At the DFT (PBE) level, the (010) surface of HfTa2Nb2C5 (Cm) (8.9 Å film) shows a WF of 3.60 eV.

According to PBE+D3, a Ba2AlSb(010) slab (Amm2, no. 38) (d_slab = 10.5 Å) has a WF of 2.83 eV.

According to DFT (LDA), As_{Se} in a sheet of NbSe2 (-0.75% in-plane biaxial strain, 4.17% As doping) has a WF of 5.70 eV.

At the r2SCAN+SOC level, a TiTaSi4(010) slab (Amm2, no. 38) (d_slab = 5.3 Å) shows a WF of 4.69 eV.